Task: estimate the HSE06 hybrid DFT result for tetragonal BaZn2Bi2 in I4/mmm.
Answer: N(E) within ~0.4 eV of E_F 0.203 states/eV per atom

Q: What does GAM give for Sc2NbVO8 in Amm2?
A: The strong optical absorption onset E_onset at 10 μm⁻¹ is 3.564 eV, the reflectance at 589 nm is 15.77 %, the index of refraction n for 589 nm light is 2.318, the extinction coefficient at 589 nm is 0.000, the index of refraction n for 193 nm light is 2.115 and the extinction coefficient at 193 nm is 1.332.

Q: What does HISS give for a neutral missing O atom in trigonal Ag2CrO2 in P-3m1 (supercell size: 35 atoms)?
A: The net μ_spin per cell is 21.78 μ_B and the maximum spin magnetic moment on a single atom is 2.631 μ_B.

Task: estimate the HSE06+D3(BJ) result for monoclinic BiInTeS2 in Pm (remark: doubtful).
Answer: reciprocal of the direction-averaged inverse hole effective mass 0.509 mₑ and mixing energy relative to BiInS3 and BiInTe3 in the R3m structure 45.06 meV atom⁻¹

Task: estimate the r2SCAN meta-GGA result for a neutral missing O atom (site 2 of 6) in orthorhombic Al4GeSiO10 in Amm2 (supercell size: 48 atoms).
Answer: average outward movement of the atoms coordinating the defect site -0.070 Å and maximum host-atom displacement 0.101 Å

Q: What does r2SCAN meta-GGA give for the (10-10) face of hexagonal Y2SnC in P63/mmc (film 9.3 angstroms in thickness)?
A: The surface energy is 1.37 J/m2.

Q: What does DFT (PBEsol) give for tetragonal dichromium boride?
A: The N(E) within ~0.4 eV of E_F is 0.826 states/eV per atom.

Q: What does r2SCAN meta-GGA give for tetragonal ScMnGe in P4/nmm (remark: doubtful)?
A: The atomic volume is 17.9 Å³/atom.

Task: estimate the r2SCAN meta-GGA result for a neutral Bi vacancy in Cu3BiS4 in I-42m (32-atom cell).
Answer: average outward movement of the atoms coordinating the defect site -0.085 Å and maximum host-atom displacement 0.115 Å

Q: What does HSE06 hybrid DFT give for the (100) face of tetragonal Zn3Se2Te in I-4m2 (film 6.1 angstroms in thickness)?
A: The ⟨d_NN⟩ is 2.459 Å, the film thickness measured between the outermost atomic centers is 4.669 Å and the shortest nearest-neighbor distance is 2.418 Å.

Task: estimate the DFT (PBEsol) result for a neutral Cu-on-Sn antisite (site 1 of 3) in Ca2AgCu3Sn4 in P-4m2 (30-atom cell).
Answer: N(E) within ~0.4 eV of E_F 0.410 states/eV per atom

Task: estimate the DFT (PBEsol) result for a neutral missing N atom (site 5 of 5) in monoclinic Ga4Al3N5P2 in Cm (28-atom cell, chemical potentials of the pure elements).
Answer: formation energy E_f 3.05 eV

Task: estimate the DFT (PBEsol) result for triclinic Ca3Bi3As2PSeS2 in P1.
Answer: ΔH_f -0.92 eV per atom

Q: What does AM05 give for a neutral missing Ca atom in tetragonal CaRh2Ge2 in P4/nmm (30-atom cell, chemical potentials of the pure elements) (remark: doubtful: it includes the strain energy of another functional's geometry)?
A: The formation energy E_f is 3.40 eV.

Q: What does HSE06 hybrid DFT give for a (110) slab of LaY3In2 (t_film ≈ 9 Å, surface ∥ parent {10-10}_hex, Ga replacing the outermost In)?
A: The electron work function is 3.53 eV.

Task: estimate the DFT (PBEsol) result for a neutral missing Fe atom in orthorhombic Fe2ZrO5 in Cmcm (48-atom cell, chemical potentials of the pure elements).
Answer: formation energy E_f 2.54 eV

Q: What does rMS-RPBEl give for monoclinic YSc3Al4O12 in Pm (remark: doubtful: it includes the strain energy of another functional's geometry)?
A: The mixing energy relative to ScAlO3 and YAlO3 in the Pnma structure is 10.07 meV atom⁻¹.

Q: What does LDA (VWN) give for cubic dititanium carbide?
A: The N(E) within ~0.4 eV of E_F is 0.556 states/eV per atom.

Task: estimate the HSE06+D3 result for a two-dimensional structure of tetragonal ZrOTe in P4/nmm (1 layer thick).
Answer: effective mass of electrons 1.12 mₑ

Q: What does r2SCAN meta-GGA give for neutral interstitial F in rhombohedral Cs2Cu3HfF12 in R-3m (36-atom cell, chemical potentials of the pure elements) (remark: not the ground state)?
A: The formation energy E_f is -1.08 eV.

Q: What does DFT (PBEsol) give for a Bi-on-Sc substitution (4-fold site) in orthorhombic Sc5Co2Te in Fmmm (site fraction 1/20)?
A: The N(E) within ~0.4 eV of E_F is 0.995 states/eV per atom.

Task: estimate the HSE06 hybrid DFT result for the (100) face of orthorhombic K2AgVSe4 in Fddd (film 7.3 angstroms in thickness) (remark: doubtful).
Answer: E_vac − E_VBM 4.50 eV

Task: estimate the sX-LDA result for the (100) surface of NaLiTe in P4/nmm (6.7 Å film).
Answer: computed electronic band gap 1.90 eV

Q: What does r2SCAN+D3(BJ) give for monoclinic KN2O2SF5 in P21/m?
A: The lattice parameter a is 5.133 Å, the lattice parameter b is 5.338 Å and the lattice constant c is 10.57 Å.

Task: estimate the PET-OMat-S (machine-learned potential) result for Sc2IrNiPt2 in C2/m.
Answer: bulk modulus 175 GPa

Q: What does PET-OMAD-S (machine-learned potential) give for a Nb-on-Sc substitution (site 1 of 3) in hexagonal Sc7P3 in P63mc (site fraction 1/28)?
A: The substitution energy E_sub is -0.05 eV.

Q: What does DFT (PBEsol) give for a neutral missing Rb atom (site 2 of 2) in monoclinic Rb2TlInO4 in P2/m (supercell size: 32 atoms)?
A: The net μ_spin per cell is 0.999 μ_B and the maximum spin magnetic moment on a single atom is 0.064 μ_B.

Task: estimate the SevenNet-0+D3(BJ) (machine-learned potential) result for an As-on-Sb substitution (site 3 of 4) in orthorhombic In5Al2Sb7 in Imm2 (site fraction 1/14).
Answer: substitution energy E_sub -0.26 eV

Q: What does PET-OMat-S (machine-learned potential) give for the (010) face of orthorhombic SrMgAu in Pnma (film 6.7 angstroms in thickness)?
A: The surface energy is 0.61 J/m2.

Q: What does SOGGA11-X give for orthorhombic Ga3AlP4 in C2221?
A: The computed widest band gap in the vicinity of the Fermi level is 4.051 eV and the computed energy separation between the highest filled and lowest empty states is 4.051 eV.

Q: What does r2SCAN meta-GGA give for a neutral Ge antisite on the Pd site (5-fold site) in monoclinic La2Pd3Ge5 in C2/c (supercell size: 40 atoms)?
A: The average outward movement of the atoms coordinating the defect site is 0.090 Å and the maximum host-atom displacement is 0.148 Å.

Task: estimate the GAM result for tetragonal TaPtNiCu in I-4m2.
Answer: N(E) within ~0.2 eV of E_F 0.696 states/eV per atom and average band velocity magnitude at E_F 1.754 10⁵ m/s